When SnPtS2Se2 (C2/m, no. 12) is calculated with PET-OMat-S+D3(BJ) (machine-learned potential) (remark: doubtful: it relaxed to a cell whose proportions differ from the given one's by over 8%), the Voigt–Reuss–Hill shear modulus is 27.94 GPa, the Young's modulus (Voigt–Reuss–Hill average) is 70.36 GPa and the Poisson's ratio (Hill) is 0.259.

We ran MACE-MPA-0 (machine-learned potential) on Ta4Ga2C (Pbam, no. 55) and found that its Voigt–Reuss–Hill shear modulus is 73.74 GPa, its Young's modulus (Voigt–Reuss–Hill average) is 193.6 GPa, its Poisson's ratio (Hill) is 0.313, its polycrystalline P-wave velocity is 4.537 km/s, its transverse sound velocity vt of the polycrystalline aggregate is 2.369 km/s and its Debye temperature ΘD from the average sound velocity is 314.4 K.

When Cd5HgS2Se4 (P3) is calculated with SevenNet-0 (machine-learned potential), the Voigt–Reuss–Hill shear modulus is 13.21 GPa, the Young's modulus (Voigt–Reuss–Hill average) is 36.17 GPa, the elastic constant C11 is 64.18 GPa, the elastic constant C12 is 39.48 GPa, the elastic constant C13 is 33.31 GPa and the elastic constant C33 is 72.11 GPa.

When In2Ga2Se3Te (Pm) is calculated with rVV10, the Voigt–Reuss–Hill shear modulus is 14.51 GPa, the Young's modulus (Voigt–Reuss–Hill average) is 37.12 GPa and the Poisson's ratio (Hill) is 0.279.

We ran PET-OMAD-S (machine-learned potential) on CaZnAs (C2/m, no. 12) and found that its Voigt–Reuss–Hill shear modulus is 25.58 GPa, its Young's modulus (Voigt–Reuss–Hill average) is 65.95 GPa, its Poisson's ratio (Hill) is 0.289, its polycrystalline P-wave velocity is 4.372 km/s, its transverse sound velocity vt of the polycrystalline aggregate is 2.381 km/s and its Debye temperature ΘD from the average sound velocity is 281.6 K.

When Al8C2S5O3 (P1, no. 1) is calculated with MACE-MPA-0 (machine-learned potential), the Voigt–Reuss–Hill shear modulus is 39.78 GPa, the Young's modulus (Voigt–Reuss–Hill average) is 102.7 GPa, the highest phonon frequency at q = 0 for the cell used in the calculation is 737.9 cm⁻¹, the Poisson's ratio (Hill) is 0.290, the polycrystalline P-wave velocity is 7.299 km/s and the transverse sound velocity vt of the polycrystalline aggregate is 3.969 km/s.

We ran PET-MAD-S 1.6 (machine-learned potential) on cubic barium difluoride and found that its Voigt–Reuss–Hill shear modulus is 28.36 GPa, its Young's modulus (Voigt–Reuss–Hill average) is 73.67 GPa, its elastic constant C11 is 95.36 GPa, its elastic constant C12 is 43.87 GPa, its elastic constant C44 is 30.25 GPa and its Poisson's ratio (Hill) is 0.299. Experiment gives it a shear modulus of 25.1 GPa (fluorite), a Young's modulus of 65.8 GPa, a C11 of 90.7 GPa (293 K), a C12 of 41.8 GPa (single crystal, 298 K), a C44 of 25.51 GPa (cubic, single crystal, 293 K) and a Poisson's ratio of 0.31 (fluorite).

We ran PBEsol on Sr2CdO3 (Immm) and found that its Voigt–Reuss–Hill shear modulus is 40.46 GPa, its Young's modulus (Voigt–Reuss–Hill average) is 105.6 GPa, its Poisson's ratio (Hill) is 0.305, its polycrystalline P-wave velocity is 4.992 km/s, its transverse sound velocity vt of the polycrystalline aggregate is 2.643 km/s and its Debye temperature ΘD from the average sound velocity is 348.8 K.

When TiAg4 (Immm, no. 71) is calculated with SevenNet-l3i5 (machine-learned potential), the Voigt–Reuss–Hill shear modulus is 29.71 GPa, the Young's modulus (Voigt–Reuss–Hill average) is 81.38 GPa, the Poisson's ratio (Hill) is 0.370, the polycrystalline P-wave velocity is 3.998 km/s, the transverse sound velocity vt of the polycrystalline aggregate is 1.818 km/s and the Debye temperature ΘD from the average sound velocity is 234.1 K.

We ran PET-OMat-S (machine-learned potential) on NiPt3Cu12 (Im-3m) and found that its Voigt–Reuss–Hill shear modulus is 57.33 GPa, its Young's modulus (Voigt–Reuss–Hill average) is 154.0 GPa, its highest phonon frequency at q = 0 for the cell used in the calculation is 233.3 cm⁻¹, its ΔE_mix vs. Pm-3m PtCu3 and Pm-3m NiCu3 is 5.363 meV per atom, its Poisson's ratio (Hill) is 0.343 and its polycrystalline P-wave velocity is 4.538 km/s.

When ordered GaP0.6As0.4 (Imm2, no. 44) is calculated with MACE-MPA-0 (machine-learned potential), the Voigt–Reuss–Hill shear modulus is 41.34 GPa, the Young's modulus (Voigt–Reuss–Hill average) is 105.2 GPa, the Poisson's ratio (Hill) is 0.272, the empirically estimated Vickers hardness is 6.243 GPa, the polycrystalline P-wave velocity is 5.427 km/s and the transverse sound velocity vt of the polycrystalline aggregate is 3.038 km/s.

When Ba6Zn6Ge3Sn2Si (P-62m, no. 189) is calculated with PET-MAD-S 1.6 (machine-learned potential), the Voigt–Reuss–Hill shear modulus is 30.26 GPa, the Young's modulus (Voigt–Reuss–Hill average) is 74.08 GPa, the highest phonon frequency at q = 0 for the cell used in the calculation is 292.3 cm⁻¹, the ΔE_mix vs. P-6m2 Ba2Zn2GeSn and P-6m2 Ba2Zn2GeSi is -1.540 meV per atom, the Poisson's ratio (Hill) is 0.224 and the polycrystalline P-wave velocity is 3.945 km/s.